{"compound": "cubic CuIn5Se8", "space_group": "F-43m", "system": "neutral Cu antisite on the Se site (CuSe) (next to 1 Cu and 3 In), 28-atom supercell, elemental reference states", "method": "r2SCAN+D3(BJ)-ATM", "formation energy E_f [eV]": 3.41}
{"compound": "In2GaAlN4", "space_group": "P21", "system": "neutral Al interstitial, 32-atom cell, from the pure elements", "method": "SevenNet-0 (machine-learned potential)", "formation energy E_f [eV]": 3.12}
{"compound": "rhombohedral TiTaSi2", "space_group": "R-3m", "system": "neutral Ti self-interstitial (Ti_i), 28-atom supercell, elemental reference states", "method": "MACE-MPA-0 (machine-learned potential)", "formation energy E_f [eV]": 0.04}
{"compound": "trigonal Hg8S3Se3Te2", "space_group": "P3m1", "system": "neutral Se antisite on the S site (SeS) (site 1 of 3), 48-atom supercell, elemental reference states", "method": "PET-MAD-S 1.6 (machine-learned potential)", "formation energy E_f [eV]": -0.14}
{"compound": "orthorhombic WTi3Si4", "space_group": "Pmm2", "system": "neutral Si antisite on the Ti site (SiTi) (site 3 of 3), biaxial ε∥ = -0.5% in (001) (parent hex. {10-10}), 32 atoms per cell, pure-element chemical potentials", "method": "PET-OMat-S (machine-learned potential)", "formation energy E_f [eV]": 2.11}
{"compound": "tetragonal IrPdGe", "space_group": "P4/nmm", "system": "neutral Ir vacancy (VIr), 24-atom supercell, elemental reference states", "method": "DFT (r2SCAN)", "remark": "doubtful: the cell's symmetry or starting geometry may have kept it from a lower structure", "formation energy E_f [eV]": 0.56}
{"compound": "monoclinic CdZn2Te3", "space_group": "Cm", "system": "neutral Cd vacancy (VCd) (site 2 of 2), 36-atom supercell, elemental reference states", "method": "MACE-MPA-0 (machine-learned potential)", "formation energy E_f [eV]": 1.71}
{"compound": "InGaN2", "space_group": "P3m1", "system": "neutral Ga vacancy (site 1 of 2), under +1.5% of biaxial strain in the (0001) plane (on the ordered crystal's own axes), 32-atom cell, from the pure elements", "method": "DFT (PBEsol)", "formation energy E_f [eV]": 6.96}
{"compound": "monoclinic NbVGa6", "space_group": "C2/m", "system": "neutral Ga vacancy (Vac_Ga) (next to 8 Ga, 3 Nb and 1 V), 24-atom supercell, elemental reference states", "method": "DFT (LDA)", "remark": "doubtful: it includes the strain energy of another functional's geometry", "formation energy E_f [eV]": 1.59}
{"compound": "normal spinel MgIn2O4", "system": "neutral Mg vacancy (VMg), 28-atom supercell, elemental reference states", "method": "DFT (r2SCAN)", "formation energy E_f [eV]": 9.52}
{"compound": "monoclinic Sc5Al2N7", "space_group": "C2/m", "system": "neutral Al antisite on the Sc site (AlSc) (site 3 of 3), 42-atom supercell, elemental reference states", "method": "DFT (PBEsol)", "formation energy E_f [eV]": 1.82}
{"compound": "GaP", "space_group": "R-3m", "system": "neutral Ga vacancy, 28-atom cell, P-rich", "method": "rSCAN", "remark": "doubtful: it includes the strain energy of another functional's geometry", "formation energy E_f [eV]": 2.51}
{"compound": "monoclinic InGaAl4N6", "space_group": "Cm", "system": "neutral In antisite on the Al site (InAl) (site 2 of 4), 36-atom supercell, elemental reference states", "method": "DFT (PBEsol)", "formation energy E_f [eV]": 3.40}
{"compound": "rhombohedral RhPt", "space_group": "R-3m", "system": "neutral Rh vacancy (VRh), rhodium-rich, 32 atoms/cell", "method": "WC", "remark": "doubtful: it includes the strain energy of another functional's geometry", "formation energy E_f [eV]": 1.62}
{"compound": "tetragonal Zn4SnSiO8", "space_group": "I-4", "system": "neutral Cu interstitial defect (Cu_i), 28-atom supercell, elemental reference states", "method": "LAK", "remark": "doubtful: it includes the strain energy of another functional's geometry", "formation energy E_f [eV]": 3.21}
{"compound": "C15 ZrW2", "system": "neutral Zr antisite on the W site (ZrW), tungsten-rich, 24 atoms/cell", "method": "MACE-MPA-0 (machine-learned potential)", "formation energy E_f [eV]": 1.70}
{"compound": "rocksalt PbSe", "system": "neutral Se vacancy (VSe), selenium-rich, 32 atoms/cell", "method": "PET-OMat-S (machine-learned potential)", "formation energy E_f [eV]": 2.24}
{"compound": "tetragonal Ga2S2Te", "space_group": "I4_1md", "system": "neutral Te antisite on the S site (TeS), 30-atom supercell, elemental reference states", "method": "DFT (LDA)", "remark": "doubtful: it includes the strain energy of another functional's geometry", "formation energy E_f [eV]": 1.00}
{"compound": "rhombohedral RuAl", "space_group": "R-3m", "system": "neutral Ru antisite on the Al site (RuAl), +1% biaxial (111) strain, 32-atom supercell, Ru-rich conditions", "method": "PET-OMAD-S (machine-learned potential)", "formation energy E_f [eV]": 0.49}
{"compound": "monoclinic Hg2SO4", "space_group": "P2/c", "system": "neutral S vacancy (VS), 28-atom supercell, elemental reference states", "method": "DFT (LDA)", "remark": "doubtful: it includes the strain energy of another functional's geometry", "formation energy E_f [eV]": 8.59}
{"compound": "orthorhombic BiSeI", "space_group": "Pnma", "system": "neutral I antisite on the Se site (ISe), 24-atom supercell, elemental reference states", "method": "PBE+D3(BJ)", "formation energy E_f [eV]": 0.65}
{"compound": "rhombohedral KLiTa2O6", "space_group": "R3", "system": "neutral K self-interstitial (K_i), 30-atom supercell, elemental reference states", "method": "DFT (PBEsol)", "formation energy E_f [eV]": -0.27}
{"compound": "tetragonal ordered MgS0.5Se0.5", "space_group": "P-4m2", "system": "neutral Mg vacancy (VMg), 32-atom supercell, elemental reference states", "method": "DFT (PBE)", "formation energy E_f [eV]": 5.50}
{"compound": "AgCd2CCl", "space_group": "Pm", "system": "neutral Cl interstitial, 30-atom cell, from the pure elements", "method": "DFT (LDA)", "remark": "doubtful: it includes the strain energy of another functional's geometry", "formation energy E_f [eV]": 0.24}
{"compound": "C15 ZrZn2", "system": "neutral Zr vacancy (VZr), zirconium-rich, 24 atoms/cell", "method": "DFT (LDA)", "remark": "doubtful: it includes the strain energy of another functional's geometry", "formation energy E_f [eV]": 2.03}
{"compound": "trigonal Sn3S5Se", "space_group": "P3m1", "system": "neutral Se antisite on the S site (SeS) (site 1 of 5), 36-atom supercell, elemental reference states", "method": "PBE+D3(BJ)", "formation energy E_f [eV]": 0.28}
{"compound": "monoclinic ordered Mg0.5Hg0.5Se", "space_group": "Cm", "system": "neutral Hg vacancy (VHg), biaxially strained by +2% in the (10-10) plane ({211} in cubic notation), cell of 36 atoms, elemental reference states", "method": "DFT (PBE)", "remark": "doubtful: it includes the strain energy of another functional's geometry", "formation energy E_f [eV]": 1.91}
{"compound": "hexagonal Ti4CdAlC2", "space_group": "P-6m2", "system": "neutral Al vacancy (VAl), 32-atom supercell, elemental reference states", "method": "DFT (PBE)", "remark": "doubtful: it includes the strain energy of another functional's geometry", "formation energy E_f [eV]": 2.92}
{"compound": "orthorhombic Ti2WSi6", "space_group": "C222", "system": "neutral W vacancy (VW), 36-atom supercell, elemental reference states", "method": "MACE-MPA-0 (machine-learned potential)", "formation energy E_f [eV]": 3.42}
{"compound": "trigonal Sc3C2F", "space_group": "P-3m1", "system": "neutral Sc vacancy (VSc) (6-fold site), 24-atom supercell, elemental reference states", "method": "DFT (r2SCAN)", "formation energy E_f [eV]": 8.87}
{"compound": "trigonal ordered Sn0.5Ge0.25Si0.25", "space_group": "P3m1", "system": "neutral Sn antisite on the Ge site (SnGe) (next to 1 Ge and 3 Sn), 32-atom supercell, elemental reference states", "method": "DFT (PBEsol)", "formation energy E_f [eV]": 0.25}
{"compound": "orthorhombic Hf4CN3", "space_group": "Cmmm", "system": "neutral C antisite on the N site (CN) (site 2 of 2), 32-atom supercell, elemental reference states", "method": "DFT (r2SCAN)", "remark": "doubtful: it includes the strain energy of another functional's geometry", "formation energy E_f [eV]": 1.16}